First-principles data

Compound	Symmetry	Case	Theory	Remark	Result
ordered HgSn0.5Ge0.5As2	I-4	(100) facet	r2SCAN meta-GGA	on (100), next to Ge and Hg	barrier to splitting gaseous H2 in r2SCAN 0.55 eV; transition-state energy for splitting H2 in r2SCAN 0.55 eV
BiRu2O6	P-31m	(0001) facet	r2SCAN meta-GGA	may be polar	surface energy 0.89 J/m2
Li3InN2	Ibam	-	r2SCAN meta-GGA	-	density 4.00 g/cm³; cohesive energy 3.10 eV/atom
PdSiSe3	Pnnm	-	G0W0 with spin-orbit coupling	-	calculated band gap 1.44 eV
Ba7B30	P4/mmm	-	r2SCAN meta-GGA	-	volume 13.5 Å³/atom
La5CoS4	I4/m	-	r2SCAN meta-GGA	-	volume 26.1 Å³/atom
NiRh3	P6_3/mmc	-	r2SCAN meta-GGA	-	bulk modulus 250 GPa
Mg3IrO6	Ia-3	-	r2SCAN meta-GGA	-	net moment 0.00 μB/atom
Be2GeSiAs4	Cc	-	r2SCAN+rVV10	-	density 4.53 g/cm³; cohesive energy 3.87 eV/atom
CsBa3(CN2)(N3)F4	Cmme	-	r2SCAN+rVV10	-	shear modulus 16 GPa; Young's modulus 43 GPa
InAlSe2	I4/mcm	-	r2SCAN+rVV10	-	volume 25.1 Å³/atom
V4Cd2C3	P-3m1	-	r2SCAN meta-GGA	-	volume 12.0 Å³/atom
Pd10AgAu5In2Sn2	C2/m	-	r2SCAN meta-GGA	-	bulk modulus 154 GPa
Fe7Pd3	P4/nmm	-	r2SCAN meta-GGA	the magnetic order is undecided	net moment 0.00 μB/atom
CoRhGa2	P4/mmm	-	r2SCAN meta-GGA	-	net moment 0.00 μB/atom
Cr3Sb5O16	Cc	-	r2SCAN+U	-	largest atomic moment 2.43 μB; magnetisation 0.00 T; lead of parallel spins over the best other order -6 meV per magnetic atom
LiYMgBN3	P3m1	-	r2SCAN meta-GGA	-	volume 12.5 Å³/atom
Ti4In2N	I41/amd	-	r2SCAN meta-GGA	-	shear modulus 74 GPa; Young's modulus 187 GPa
Ba3Fe2O7	I4/mmm	-	r2SCAN+U	-	energy of formation -2.32 eV/atom
Zr28WAl13C14	P-6	-	r2SCAN meta-GGA	-	energy of formation -0.69 eV/atom
Dy2CF2	P-3m1	-	r2SCAN meta-GGA	-	shear modulus 78 GPa; Young's modulus 196 GPa
IrBH	Pmmm	-	r2SCAN meta-GGA	-	net moment 0.00 μB/atom
ScInO3	Ibca	-	r2SCAN meta-GGA	-	energy of formation -2.82 eV/atom
Ba2AcSF5	P4/nmm	-	HSE06 hybrid DFT	-	calculated band gap 3.33 eV
Pt3PbSb2	Cmcm	(010) facet	r2SCAN meta-GGA	-	adsorption energy of whole H2S in r2SCAN -0.15 eV
ordered Hg0.6Cd0.4BeTe2	I-42d	-	r2SCAN+rVV10	-	net moment 0.00 μB/atom
Bi8In3IrTa3SbO28	P1	(100) facet	r2SCAN meta-GGA	may be polar	surface energy 0.92 J/m2
olivine Mg2GeO4	-	(010) facet	r2SCAN meta-GGA	-	adsorption energy of whole H2 in r2SCAN -0.19 eV
Cu2HfO4	I41/a	-	r2SCAN+U	the magnetic order is undecided	largest atomic moment 0.64 μB; magnetisation 0.00 T; lead of parallel spins over the best other order 0.0 meV per magnetic atom
ordered Sr0.5Ca0.5I2	P2_12_12_1	-	r2SCAN+rVV10	-	density 4.50 g/cm³; energy above competing phases 36 meV/atom; cohesive energy 3.52 eV/atom
Sc3SbTe	Pnma	-	GGA-PBEsol	-	energy of formation -0.93 eV/atom
Ba2LaC10O3	P21/c	-	r2SCAN meta-GGA	-	net moment 0.00 μB/atom